Simulation summary

Mo₅W (#123)
functional: r²SCAN
ħω_p (directional average): 7.983 eV
free-carrier plasma energy in the ab plane: 8.049 eV
Drude plasma frequency for light polarized along c: 7.848 eV
mean ρ_0 × λ over crystal directions: 6.991 10⁻¹⁶ Ω m²
resistivity–mean free path product in the basal plane: 6.942 10⁻¹⁶ Ω m²
ρλ product along [001]: 7.090 10⁻¹⁶ Ω m²

Zn₃Ag (#187), constrained to the Au₃Ag lattice
functional: r²SCAN
ħω_p (directional average): 8.622 eV
free-carrier plasma energy in the ab plane: 8.409 eV
Drude plasma frequency for light polarized along c: 9.033 eV
mean ρ_0 × λ over crystal directions: 9.251 10⁻¹⁶ Ω m²
resistivity–mean free path product in the basal plane: 9.330 10⁻¹⁶ Ω m²
ρλ product along [001]: 9.098 10⁻¹⁶ Ω m²

BaSrZn₂SiGa (#156), constrained to the BaSrZn₂SiSn lattice
functional: PBEsol
remark: doubtful
ħω_p (directional average): 3.233 eV
free-carrier plasma energy in the ab plane: 3.689 eV
Drude plasma frequency for light polarized along c: 2.036 eV
ρλ product along [001]: 35.93 10⁻¹⁶ Ω m²

YLa (P-3m1)
functional: r²SCAN
ħω_p (directional average): 3.390 eV
free-carrier plasma energy in the ab plane: 3.125 eV
Drude plasma frequency for light polarized along c: 3.865 eV
mean ρ_0 × λ over crystal directions: 12.85 10⁻¹⁶ Ω m²
resistivity–mean free path product in the basal plane: 16.29 10⁻¹⁶ Ω m²
ρλ product along [001]: 9.035 10⁻¹⁶ Ω m²

YNb₂Ge₂ (#139)
functional: PBEsol
ħω_p (directional average): 4.114 eV
free-carrier plasma energy in the ab plane: 4.572 eV
mean ρ_0 × λ over crystal directions: 19.14 10⁻¹⁶ Ω m²
resistivity–mean free path product in the basal plane: 16.29 10⁻¹⁶ Ω m²
ρλ product along [001]: 29.46 10⁻¹⁶ Ω m²

Ta₂ZnAl (#139)
functional: PBEsol
ħω_p (directional average): 5.534 eV
free-carrier plasma energy in the ab plane: 6.051 eV
Drude plasma frequency for light polarized along c: 4.317 eV
mean ρ_0 × λ over crystal directions: 10.63 10⁻¹⁶ Ω m²
resistivity–mean free path product in the basal plane: 9.396 10⁻¹⁶ Ω m²
ρλ product along [001]: 14.41 10⁻¹⁶ Ω m²

BaSrZn2SiGe (P3m1)
functional: r²SCAN
remark: doubtful
ħω_p (directional average): 1.894 eV
ρλ product along [001]: 171.6 10⁻¹⁶ Ω m²

LaCd2 (Fd-3m)
functional: PBEsol
ħω_p (directional average): 3.825 eV
mean ρ_0 × λ over crystal directions: 17.15 10⁻¹⁶ Ω m²
Poisson's ratio (Hill): 0.305
speed of sound (longitudinal, polycrystalline): 3.428 km s⁻¹
transverse acoustic velocity v_T in polycrystalline form: 1.815 km s⁻¹
elastic-constant Debye temperature T_D: 206.8 K

Cd₃Sn (#123), constrained to the In₃Sn lattice
functional: r²SCAN
ħω_p (directional average): 8.813 eV
free-carrier plasma energy in the ab plane: 8.807 eV
Drude plasma frequency for light polarized along c: 8.825 eV
mean ρ_0 × λ over crystal directions: 8.522 10⁻¹⁶ Ω m²
resistivity–mean free path product in the basal plane: 8.521 10⁻¹⁶ Ω m²
ρλ product along [001]: 8.524 10⁻¹⁶ Ω m²

Pd2InGa (P4/mmm)
functional: N12
ħω_p (directional average): 7.111 eV
free-carrier plasma energy in the ab plane: 7.317 eV
mean ρ_0 × λ over crystal directions: 8.998 10⁻¹⁶ Ω m²
resistivity–mean free path product in the basal plane: 8.376 10⁻¹⁶ Ω m²
ρλ product along [001]: 10.57 10⁻¹⁶ Ω m²

TiRuCu₄ (#216)
functional: PBEsol
ħω_p (directional average): 2.512 eV
mean ρ_0 × λ over crystal directions: 15.30 10⁻¹⁶ Ω m²
Poisson's ratio (Hill): 0.372
speed of sound (longitudinal, polycrystalline): 5.432 km s⁻¹
transverse acoustic velocity v_T in polycrystalline form: 2.454 km s⁻¹
elastic-constant Debye temperature T_D: 356.9 K

Zr₃TiN (#221)
functional: PBEsol
ħω_p (directional average): 4.252 eV
mean ρ_0 × λ over crystal directions: 9.693 10⁻¹⁶ Ω m²
Poisson's ratio (Hill): 0.266
speed of sound (longitudinal, polycrystalline): 6.419 km s⁻¹
transverse acoustic velocity v_T in polycrystalline form: 3.626 km s⁻¹
elastic-constant Debye temperature T_D: 461.4 K

TiAu₅ (#189), constrained to the ScAu₅ lattice
functional: r²SCAN
ħω_p (directional average): 4.499 eV
free-carrier plasma energy in the ab plane: 4.483 eV
Drude plasma frequency for light polarized along c: 4.530 eV
mean ρ_0 × λ over crystal directions: 11.35 10⁻¹⁶ Ω m²
resistivity–mean free path product in the basal plane: 11.88 10⁻¹⁶ Ω m²
ρλ product along [001]: 10.41 10⁻¹⁶ Ω m²

In₃NAsSb (#156), +1% strain along [11̄00], no Poisson relaxation
functional: PBEsol
remark: doubtful
ħω_p (directional average): 2.057 eV

MoWB (#63), constrained to the NbWB lattice
functional: r²SCAN
remark: doubtful
ħω_p (directional average): 5.350 eV

CdY₃C (#221), constrained to the MgY₃C lattice
functional: r²SCAN
ħω_p (directional average): 2.134 eV
mean ρ_0 × λ over crystal directions: 18.38 10⁻¹⁶ Ω m²

Mg₂ZrPt₃ (#123)
functional: r²SCAN
ħω_p (directional average): 5.170 eV
free-carrier plasma energy in the ab plane: 5.129 eV
Drude plasma frequency for light polarized along c: 5.252 eV
mean ρ_0 × λ over crystal directions: 12.44 10⁻¹⁶ Ω m²
resistivity–mean free path product in the basal plane: 11.29 10⁻¹⁶ Ω m²
ρλ product along [001]: 15.62 10⁻¹⁶ Ω m²

SrPt₃Cu₂ (#191)
functional: r²SCAN
ħω_p (directional average): 3.909 eV
free-carrier plasma energy in the ab plane: 3.890 eV
Drude plasma frequency for light polarized along c: 3.945 eV
mean ρ_0 × λ over crystal directions: 18.28 10⁻¹⁶ Ω m²
resistivity–mean free path product in the basal plane: 17.65 10⁻¹⁶ Ω m²
ρλ product along [001]: 19.67 10⁻¹⁶ Ω m²

IrAu₃ (#221)
functional: PBEsol
ħω_p (directional average): 5.232 eV
mean ρ_0 × λ over crystal directions: 9.118 10⁻¹⁶ Ω m²
Poisson's ratio (Hill): 0.437
speed of sound (longitudinal, polycrystalline): 3.557 km s⁻¹
transverse acoustic velocity v_T in polycrystalline form: 1.187 km s⁻¹
elastic-constant Debye temperature T_D: 158.9 K

TaPtRhZn (#119)
functional: r²SCAN
remark: doubtful
ħω_p (directional average): 2.684 eV
free-carrier plasma energy in the ab plane: 2.179 eV
mean ρ_0 × λ over crystal directions: 33.94 10⁻¹⁶ Ω m²
resistivity–mean free path product in the basal plane: 48.25 10⁻¹⁶ Ω m²

HfZrAl4 (F-43m)
functional: PBEsol
ħω_p (directional average): 1.658 eV
mean ρ_0 × λ over crystal directions: 57.36 10⁻¹⁶ Ω m²
Poisson's ratio (Hill): 0.180
speed of sound (longitudinal, polycrystalline): 6.460 km s⁻¹
transverse acoustic velocity v_T in polycrystalline form: 4.034 km s⁻¹
elastic-constant Debye temperature T_D: 513.2 K

HfZrPd₂ (#47), constrained to the HfZrAu₂ lattice
functional: PBEsol
remark: doubtful
ħω_p (directional average): 5.942 eV

SrCa₃Cu (#221)
functional: r²SCAN
ħω_p (directional average): 3.316 eV
mean ρ_0 × λ over crystal directions: 20.95 10⁻¹⁶ Ω m²

TiMoGe (#25), constrained to the TiNbGe lattice
functional: r²SCAN
remark: doubtful
ħω_p (directional average): 2.627 eV

LaCuGe₂ (#166)
functional: r²SCAN
remark: doubtful
ħω_p (directional average): 2.884 eV
free-carrier plasma energy in the ab plane: 3.159 eV
Drude plasma frequency for light polarized along c: 2.236 eV

NbPdCu4 (F-43m)
functional: PBEsol
ħω_p (directional average): 3.834 eV
mean ρ_0 × λ over crystal directions: 10.43 10⁻¹⁶ Ω m²
Poisson's ratio (Hill): 0.304
speed of sound (longitudinal, polycrystalline): 5.639 km s⁻¹
transverse acoustic velocity v_T in polycrystalline form: 2.992 km s⁻¹
elastic-constant Debye temperature T_D: 426.6 K

PdAu3 (Pmm2)
functional: r²SCAN
ħω_p (directional average): 6.785 eV
mean ρ_0 × λ over crystal directions: 10.61 10⁻¹⁶ Ω m²

LaZnAl (#12)
functional: r²SCAN
remark: doubtful
ħω_p (directional average): 3.398 eV

Hf₂Si₂TeSe (#99)
functional: PBEsol
remark: doubtful
ħω_p (directional average): 2.204 eV
free-carrier plasma energy in the ab plane: 2.644 eV
Drude plasma frequency for light polarized along c: 0.768 eV
mean ρ_0 × λ over crystal directions: 60.77 10⁻¹⁶ Ω m²
resistivity–mean free path product in the basal plane: 42.81 10⁻¹⁶ Ω m²
ρλ product along [001]: 377.9 10⁻¹⁶ Ω m²

Si₂CGe (#156), ε_biax = +1.6% in the (0001) plane
functional: PBEsol
remark: doubtful
ħω_p (directional average): 3.356 eV
free-carrier plasma energy in the ab plane: 3.864 eV

Ba₃InO (#221)
functional: PBEsol
ħω_p (directional average): 3.327 eV
mean ρ_0 × λ over crystal directions: 15.95 10⁻¹⁶ Ω m²
Poisson's ratio (Hill): 0.292
speed of sound (longitudinal, polycrystalline): 3.245 km s⁻¹
transverse acoustic velocity v_T in polycrystalline form: 1.758 km s⁻¹
elastic-constant Debye temperature T_D: 184.3 K

rutile OsO₂, +3.6% shear, axes [110] and [001]
functional: PBEsol
ħω_p (directional average): 3.439 eV
mean ρ_0 × λ over crystal directions: 14.75 10⁻¹⁶ Ω m²
strain energy: 4.497 meV atom⁻¹
τ_shear: 3.776 GPa